formula, case, functional, remark, ground-state q_Bader(Hf) [e], "Bader charge on Hf in the core-hole state, including the charge of the hole [e]"
amorphous HfO2 with 6.7 OH per nm², "surface Hf atom (bonded to 6 O, and to N of the adsorbate; 1.4 Å below the adsorbate-free surface's top heavy atom) beside intact adsorbed ZrCp(NMe2)3, coverage 0.84 per nm²", r2SCAN on r2SCAN+rVV10 geometries, "one small patch, and a learned potential made the glass; a bond of the surface opens", 2.66, 2.78